Computed values

Crystal, Space group, Case, Method, Remark, Result
tetragonal MoSi2(110) ∥ α-quartz SiO2(0001) (O-terminated) coincidence interface with P on an Mo site, -, "most open Mo site substituted (one solute per 1.59 nm²), 9:7 commensurate cells, misorientation 19°, SiO2 strains 4.4% and 4%", r²SCAN, "not checked against measurements; an idealized interface, with no sites tried inside the SiO2; the partner has distorted", segregation energy from a substitutional site in bulk MoSi2 (negative if bound) -4.97 eV
sapphire (Al2O3), -, "Al-site Nb, total magnetic moment 1 μB for q = +1 and 2 μB for q = 0", r²SCAN, "from an extrapolated curve; such barriers missed their lab check, and real ones can be far lower", classical capture barrier from the configuration-coordinate curves (hole capture at charge 0) 1.96 eV
trigonal YOF, -, Y-site Re, r2SCAN with HSE06 band edges, such peaks were too low in GaN, emission peak if radiative (hole capture at charge +1) 2.03 eV
a-In–Ga–Zn–O with cation ratio In:Ga:Zn = 3:2:1, -, "Ga atom (bonded to 5 O; to 4 O without the defect; 2.49 Å from the defect) at interstitial H (charge -1; as a hydroxyl; nearest metals Ga at 2.3 Å, In at 2.5 Å, Ga at 2.5 Å, In at 2.6 Å and In at 2.9 Å)", LAK on r2SCAN geometries, "such values missed their lab check; a learned potential made the glass; metals trap two of the electrons, and in HSE06 such forms are almost never as stable as charge +1; includes a lasting rearrangement of the glass", quadrupole coupling C_Q of ⁷¹Ga 27.0 MHz
interstitial H in amorphous In-Si-Zn oxide (In:Si:Zn = 3:1:2), -, 145-atom sample no. 5, r2SCAN + transition-state theory, "a learned potential made the glass; the activation energy is too high, to judge by measurements on In-Ga-Zn oxides", "log10 of the defect's diffusivity in cm²/s (charge +1, at 100 °C) -17.0; log10 of the defect's diffusivity in cm²/s (charge +1, at 200 °C) -13.7; log10 of the defect's diffusivity in cm²/s (charge +1, at 300 °C) -11.5; log10 of the defect's diffusivity in cm²/s (charge +1, at 400 °C) -10.1"
reaction MoCp2* → Mo(cyclo[CCHCHCHCH])(Cp)* + H* on Mo/Si-terminated tetragonal MoSi2(110), -, -, harmonic transition-state theory on r2SCAN+rVV10//rev-vdW-DF2, the same calculation in rev-vdW-DF2 missed its lab check on barriers, log10 of the forward rate constant in s⁻¹ (200 °C) 9.8; log10 of the forward rate constant in s⁻¹ (300 °C) 10.4; log10 of the forward rate constant in s⁻¹ (400 °C) 10.8
GaSb, -, "gallium–antimony divacancy, q = 0", r²SCAN, -, Bader charge of Sb (mean over 3 atoms 3.0 Å from the defect's centre) -0.20 e; Bader charge of Ga (mean over 2 atoms 3.8 Å from the defect's centre) 0.30 e; Bader charge of Ga (one atom 3.9 Å from the defect's centre) 0.31 e; Bader charge of Ga (mean over 6 atoms 4.5 Å from the defect's centre) 0.29 e; Bader charge of Ga (mean over 3 atoms 5.3 Å from the defect's centre) 0.29 e; Bader charge of Sb (mean over 2 atoms 5.5 Å from the defect's centre) -0.33 e
a Ge dangling bond (backed by two Ge and one O) near the interface of SiO2 on Ge(001), -, "0.6 Å into the Ge from interface 1, total charge +1, reaction: Ge-H → bare Ge + H in a nearby bond", r²SCAN, "one path at one site in one model; a carrier stays in the bands, so the reacting atoms have another charge; not checked against measurements", forward barrier 1.79 eV; reverse barrier 0.56 eV; reaction energy (final less initial state) 1.23 eV
a-InGaO (In:Ga = 1:1), -, "O atom (bonded to 4 In; 3.12 Å from the defect) at an O vacancy holding one H (charge +1; as H on metal; the missing O was bonded to 2 In and 1 Ga; nearest metals Ga at 1.7 Å, In at 2.2 Å, In at 2.3 Å, In at 3.6 Å and In at 3.7 Å)", r²SCAN, "not checked against measurements; a learned potential made the glass; without the cell's charged background, about 0.2 eV higher per unit of positive charge; with the core hole its sign may differ", initial-state O 1s binding-energy shift (relative to its element's mean in the defect-free film) 0.72 eV; initial-state O 1s binding-energy shift (relative to the same atom without the defect) 0.29 eV
a-InGaO (In:Ga = 1:2), -, "O atom (bonded to 2 In and 2 Ga; 3.37 Å from the defect) at interstitial H (charge +1; as a hydroxyl; nearest metals Ga at 2.3 Å, In at 2.6 Å, In at 2.6 Å, Ga at 2.7 Å and Ga at 2.7 Å)", r²SCAN, such values missed their lab check; a learned potential made the glass, quadrupole coupling C_Q of ¹⁷O 2.67 MHz; field-gradient asymmetry η 0.86
HCHO/D0_23-ZrAl3(110) (Al-terminated), -, -, detailed balance with unit sticking on optB88-vdW//rev-vdW-DF2, the same calculation in rev-vdW-DF2 missed its lab check on binding energies, log10 of the desorption rate constant in s⁻¹ (200 °C) -3.1; log10 of the desorption rate constant in s⁻¹ (300 °C) 0.3; log10 of the desorption rate constant in s⁻¹ (400 °C) 2.6
a-In–Ga–Zn–O with cation ratio In:Ga:Zn = 2:3:1, -, "O atom (bonded to 1 In and 2 Ga; 2.34 Å from the defect) at an O vacancy holding one H (charge -1; as H on metal; the missing O was bonded to 2 In and 2 Ga; nearest metals In at 1.6 Å, In at 2.1 Å, Ga at 2.2 Å, Ga at 2.3 Å and Zn at 3.4 Å)", r²SCAN, "such values missed their lab check; a learned potential made the glass; metals trap two of the electrons, and in HSE06 such forms are almost never as stable as charge +1", quadrupole coupling C_Q of ¹⁷O 4.92 MHz; field-gradient asymmetry η 0.47
ReF6 + BH3 → ReHF5 + BH2F (gas-phase ligand exchange), -, -, ωB97X-D3(BJ), -, "transition-state entropy at 298 K and 1 bar (relative to the separated reactants, doublet path, step 1 of 2) -128.6 J/(mol K); zero-point contribution to the transition-state enthalpy (relative to the separated reactants, doublet path, step 1 of 2) 14.1 kJ/mol"
the gas-phase silylation HfF4 + SiHCl3 → Hf(SiCl3)F3 + HF, -, -, transition-state theory with Eckart tunneling on CCSD(T)//ωB97X-D3(BJ), "not checked against measurements; its basis overbinds saddles with such heavy atoms, so the barrier is probably too low", "log10 of the rate constant in cm³ molecule⁻¹ s⁻¹ (100 °C, high-pressure limit) -42.6; log10 of the rate constant in cm³ molecule⁻¹ s⁻¹ (200 °C, high-pressure limit) -36.6; log10 of the rate constant in cm³ molecule⁻¹ s⁻¹ (300 °C, high-pressure limit) -32.6; log10 of the rate constant in cm³ molecule⁻¹ s⁻¹ (400 °C, high-pressure limit) -29.8"
interstitial H at the Σ5 (310)[001] symmetric tilt grain boundary in θ-CuAl2, -, with 1.1 solute atoms per square nanometre, r²SCAN, may include another fault beside the boundary; the solute's site lies off the boundary plane, "shortest H-Al distance 1.71 Å; Bader charge of the H solute -0.90 e; expansion normal to the boundary, relative to the clean one 0.04 Å"
3C-SiC, F-43m, "Si-site Ni, 3C polytype, charge -1, spin 3/2, about Td symmetry, nucleus: C with 4 Si at 1.88 to 1.90 Å, 4.76 Å from the atom with the most spin, mean of 12 alike", DD-PBE0 on HSE06 geometries, -, isotropic ¹³C hyperfine coupling a 3.74 MHz; axial ¹³C hyperfine coupling b (A∥ = a + 2b) 0.77 MHz; net spin on the atom (in its Voronoi cell) 0.018 electrons
a (111) superlattice of rock-salt MgO and CaO, -, "2 and 2 cation planes in turn, stress-free, space group R-3m, pseudocubic axes a ≤ b ≤ c, single domain at 0 K and fixed strain", r2SCAN+rVV10 with PBEsol's Born charges and ε∞, "not checked against measurements; r2SCAN+rVV10 misses the rise in permittivity seen in real (Be,Mg)O films", mean static permittivity 13.0; static permittivity normal to the layers 12.8; static permittivity along a 13.0; static permittivity along b 13.0; static permittivity along c 13.0
ring-opening of surface-bound cyclo[CCCCHCH] into CCHCHCC* on the silicon/titanium-terminated (0001) facet of Ti5Si3, -, -, optB88-vdW//rev-vdW-DF2, the same calculation in rev-vdW-DF2 missed its lab check; the program warned about an electronic state, activation barrier from the adsorbed reactant 1.32 eV
GaAs, -, "complex of an As-on-Ga antisite and Ga-site Be, charge 0, spin 1/2, about Cs symmetry, nucleus: Ga with 4 As at 2.45 to 2.46 Å, 6.13 Å from the atom with the most spin", HSE06, the isotropic part lacks core polarization, principal ⁶⁹Ga hyperfine value (smallest in size) 41.0 MHz; principal ⁶⁹Ga hyperfine value (middle in size) 41.3 MHz; principal ⁶⁹Ga hyperfine value (largest in size) 45.6 MHz
S in hcp Ru at the symmetric tilt grain boundary with boundary plane (10-13) and rotation axis [1-210], -, areal solute density 1/0.67 nm⁻², GGA-PBEsol, the same calculation in r2SCAN missed its lab check, segregation energy from a substitutional site in bulk Ru (negative if bound) (most stable site) -1.35 eV
a-InZnO (In:Zn = 1:3), -, "O atom (bonded to 1 In and 3 Zn; 3.16 Å from the defect) at an O vacancy (charge 0; the missing O was bonded to 1 In and 3 Zn; nearest metals Zn at 1.6 Å, Zn at 1.8 Å, Zn at 1.8 Å, In at 2.6 Å and Zn at 3.1 Å)", LAK on r2SCAN geometries, such values missed their lab check; a learned potential made the glass, quadrupole coupling C_Q of ¹⁷O 3.83 MHz
solid C6H12BNO3 (SMILES C1C[N+]23CCO[B-]2(O1)OCC3), -, "molecular crystal, space group Pca21, 4 formula units per primitive cell", rev-vdW-DF2, this method missed its lab check on differences between like compounds; melting and decomposition are ignored; the molecule's bonding changes as it leaves the crystal; this functional's sublimation energies depend on the pseudopotentials, log10 of the vapor pressure in Pa (25 °C) -5.3; log10 of the vapor pressure in Pa (150 °C) 0.7; log10 of the vapor pressure in Pa (200 °C) 2.2; log10 of the vapor pressure in Pa (250 °C) 3.5; sublimation temperature at a vapor pressure of 1 Torr 469 K
Sn at the coincidence-site interface formed by Ru(0001) and 3C-SiC(111) with Si termination, -, "1 solute per 0.76 nm², 4:3 surface unit cell match, twist angle 30°, SiC strain 1.4% and 1.4%", RPBE, "not checked against measurements; an idealized interface, with no sites tried inside the SiC", segregation energy from a substitutional site in bulk Ru (negative if bound) (most stable site) -0.79 eV
HfO2, Pca2_1, "complex of O-site C and Hf-site Si, charge +1, spin 1/2, on the O site with 4 Hf at a mean 2.18 Å, about C1 symmetry, nucleus: Hf with 6 O at 1.99 to 2.28 Å and 1 C at 2.35 Å, 2.35 Å from the atom with the most spin", HSE06, the electron may be partly the host's own; the isotropic part lacks core polarization, principal ¹⁷⁷Hf hyperfine value (smallest in size) -8.71 MHz; principal ¹⁷⁷Hf hyperfine value (middle in size) -9.33 MHz; principal ¹⁷⁷Hf hyperfine value (largest in size) -11.3 MHz
a-InZnO (In:Zn = 2:1), -, "O atom (bonded to 3 In; to 3 In and 1 Zn without the defect; 3.94 Å from the defect) at an O vacancy (charge +2; the missing O was bonded to 3 In and 1 Zn; nearest metals Zn at 2.1 Å, In at 2.4 Å, In at 2.5 Å, In at 3.0 Å and Zn at 3.7 Å)", LAK on r2SCAN geometries, such values missed their lab check; a learned potential made the glass; includes a lasting rearrangement of the glass, quadrupole coupling C_Q of ¹⁷O 4.06 MHz
single Co adatom on the Fe(100) surface, -, -, r2SCAN+rVV10, this method missed its lab check on metal adatoms, adsorption energy from the free atom (negative if bound) -4.429 eV
gas-phase dissociative electron attachment e⁻ + AlCl(NMe2)2 → AlCl(NMe2)⁻ + NMe2, -, -, CCSD(T)//ωB97X-D3(BJ), not checked against measurements, thermochemical threshold energy at 0 K 2.19 eV
the reaction CH3CH2OH* → CH3CHOH* + H* on Mo(110) precovered with 1.7 PhEt per nm², -, "1.75 nm² cell, PhEt: ethylbenzene", rev-vdW-DF2, not checked against measurements; the search may have missed a lower arrangement of the layer, reaction energy (each species adsorbed separately) -0.43 eV
GaN, -, "complex of Ga-site B and an interstitial Be atom, charge +1, spin 1/2, about Cs symmetry, nucleus: B with 3 N at 1.51 to 1.65 Å and 1 Be at 1.89 Å, part of the defect and with the most spin", HSE06, this charge is never the stable one; in a test radical the isotropic part was over 25% off the all-electron value, isotropic ¹¹B hyperfine coupling a 238 MHz; axial ¹¹B hyperfine coupling b (A∥ = a + 2b) 33.5 MHz
tetragonal SrTiO3, I4/mcm, "Hg on Ti's site, net spin 1 μB at charge -1 and 0 μB at charge -2", HSE06, one charge is never the lowest (negative U); depends on the cell's size; may include a distortion of the host itself, transition level above valence band (-1/-2) 0.98 eV; transition level below conduction band (-1/-2) 2.37 eV
the reaction Ni(Me-amd)2(g) + 8 O3(g) → Ni(s) + 4 CO2(g) + 4 HCN(g) + 7 H2(g) + 8 O2(g), -, "Me-amd: N,N'-dimethylacetamidinate", r2SCAN+rVV10//rev-vdW-DF2, "this method missed its lab check, putting depositions too far uphill", electronic reaction energy -22.36 eV; reaction free energy with each gas at 1 bar (200 °C) -32.97 eV; reaction free energy with each gas at 1 bar (300 °C) -34.86 eV; reaction free energy with each gas at 1 bar (400 °C) -36.75 eV
surface reaction CH3OH_ads → CH3O_ads + H_ads on Ir(211) with 1.8 × 10¹⁴ cm⁻² of preadsorbed CH2CHCH2, -, supercell area of 1.09 nm², r2SCAN+rVV10//rev-vdW-DF2, the same calculation in rev-vdW-DF2 missed its lab check on clean surfaces' barriers, "activation barrier from the adsorbed reactant 0.49 eV; reverse activation barrier from the separately adsorbed products 1.36 eV; energy of the transition state less that on the clean surface, both relative to the gas 0.09 eV"